{"formula": "La2O2(CN2)", "sg": "P-3m1", "xc": "r²SCAN", "highest phonon frequency [cm-1]": 2190, "highest longitudinal phonon frequency at gamma [cm-1]": 2190, "mean phonon frequency [cm-1]": 417, "Debye temperature of the mean phonon frequency [K]": 799, "widest phonon gap [cm-1]": 713, "zero point energy [meV/atom]": 77.5}
{"formula": "YScO3", "sg": "Ibca", "case": "at 300 kelvin", "xc": "r²SCAN", "frequency below which heat is carried (50%) [cm-1]": 68, "frequency below which heat is carried (90%) [cm-1]": 158}
{"formula": "Cu2Al2SeS3", "sg": "C2", "case": "at 600 K", "xc": "r²SCAN", "lattice thermal conductivity within one 100 nm grain (a) [W/(m K)]": 1.6, "lattice thermal conductivity within one 100 nm grain (b) [W/(m K)]": 1.4, "lattice thermal conductivity within one 100 nm grain (c) [W/(m K)]": 1.5}
{"formula": "BiVO(PO4)", "sg": "P-1", "xc": "r²SCAN+U", "vibrational free energy (50 K) [meV/atom]": 79, "vibrational free energy (100 K) [meV/atom]": 77, "vibrational free energy (200 K) [meV/atom]": 68, "vibrational free energy (298 K) [meV/atom]": 52, "vibrational free energy (600 K) [meV/atom]": -30, "vibrational free energy (1000 K) [meV/atom]": -193}
{"formula": "D03 FeCo3", "case": "at 300 kelvin", "xc": "r²SCAN", "remark": "metallic, and in good metals electrons carry most of the heat; the lattice part leaves out scattering by electrons, so may be too high", "electronic thermal conductivity by Wiedemann Franz at 300 K (PBEsol) [W/(m K)]": 200, "lattice thermal conductivity [W/(m K)]": 40, "isotopically pure lattice thermal conductivity [W/(m K)]": 41, "lattice thermal conductivity in 100 nm grains [W/(m K)]": 29, "lattice thermal diffusivity [mm²/s]": 12, "isochoric heat capacity [MJ/(m³ K)]": 3.39, "heat capacity weighted anharmonic linewidth percent of frequency": 0.40}
{"formula": "CsVCl3", "sg": "P63/mmc", "xc": "r²SCAN+U+rVV10", "rms displacement at 298 K (Cs, c) [Å]": 0.173, "rms displacement at 298 K (Cs, perpendicular to c) [Å]": 0.144, "rms displacement at 298 K (V, c) [Å]": 0.111, "rms displacement at 298 K (V, perpendicular to c) [Å]": 0.116, "rms displacement at 298 K (Cl, c) [Å]": 0.131, "rms displacement at 298 K (Cl, perpendicular to c) [Å]": 0.133}
{"formula": "BaSrTa2O7", "sg": "Immm", "case": "hole carriers", "xc": "r²SCAN+SOC", "Seebeck coefficient at 600 K (doping 1e+18 per cm³) [μV/K]": 724, "Seebeck coefficient at 600 K (doping 1e+19 per cm³) [μV/K]": 526, "Seebeck coefficient at 600 K (doping 1e+20 per cm³) [μV/K]": 328, "Seebeck coefficient at 600 K (doping 1e+21 per cm³) [μV/K]": 140}
{"formula": "Mg2RuH6", "sg": "Fm-3m", "xc": "r²SCAN", "nearest neighbours (Ru–H) [Å]": 1.67, "nearest neighbours (Mg–H) [Å]": 2.34}
{"formula": "BiCrO3", "sg": "C2/c", "xc": "r²SCAN+U", "mean on site force constant (Bi) [N/m]": 183, "mean on site force constant (Cr) [N/m]": 337, "mean on site force constant (O) [N/m]": 179}
{"formula": "Gd2S3", "sg": "Pnma", "xc": "HSE06", "electronic permittivity": 6.88, "refractive index": 2.62, "birefringence": 0.036, "reflectance below the gap": 0.201, "electronic polarisability [Å³ per formula unit]": 17.6}
{"formula": "beta-AgVO3", "sg": "Cm", "case": "hole carriers", "xc": "r²SCAN+SOC", "remark": "The holes are so heavy that they may hop rather than move in bands, which the calculation assumes", "Seebeck coefficient at 900 K (doping 1e+18 per cm³) [μV/K]": 816, "Seebeck coefficient at 900 K (doping 1e+19 per cm³) [μV/K]": 624, "Seebeck coefficient at 900 K (doping 1e+20 per cm³) [μV/K]": 426, "Seebeck coefficient at 900 K (doping 1e+21 per cm³) [μV/K]": 226}
{"formula": "Zn2SnSiAs4", "sg": "I-4", "case": "at 600 K", "xc": "r²SCAN", "lattice thermal conductivity within one 100 nm grain (a) [W/(m K)]": 3.8, "lattice thermal conductivity within one 100 nm grain (b) [W/(m K)]": 3.8, "lattice thermal conductivity within one 100 nm grain (c) [W/(m K)]": 3.3}